Computed values

r²SCAN run on SmMn2Si2 (space group I4/mmm, tetragonal), (001) surface plane, top layer half a plane of Sm, then Si finished: work function Φ = 2.63 eV
r²SCAN run on Fe5Ga2Si (space group I4/mmm, tetragonal), (100) surface plane, top layer Fe5Ga2Si, then Fe5Ga2Si finished: work function Φ = 4.56 eV